Computed values

[DD-PBE0 on HSE06 geometries] α-Al2O3 (space group R-3c, rhombohedral), As_O defect, charge 0, spin 1/2, about C2 symmetry, nucleus: Al with 5 O at 1.78 to 2.18 Å, 2.28 Å from the atom with the most spin, mean of 2 alike: quadrupole coupling constant C_Q(²⁷Al) = -12.9 MHz, ∫(ρ↑ − ρ↓) dV over the atom's Voronoi cell = 0.048 electrons